{"compound": "CdSi(BO3)2", "space_group": "R-3", "method": "r²SCAN", "magnetic moment [μB/atom]": 0.00}
{"compound": "Cs2PbI2Br2", "space_group": "I4/mmm", "method": "r²SCAN+rVV10", "magnetic moment [μB/atom]": 0.00}